* Na2TlAs [P21/m], (010) surface, 6.8 Å film: HSE06 mean nearest-neighbor separation 2.901 Å, slab thickness between the outermost nuclei 5.042 Å, closest atom–atom distance 2.796 Å